rev-vdW-DF2 gives an ordered monolayer of the carboxylic acid C5H10O2 (R-COOH → RCOO* + ½ H2, R = butyl) on bare Mo(110) surface (3.58 molecules per nm², 1 per cell) (remark: not checked against measurements) a substrate work function before coating of 4.86 eV.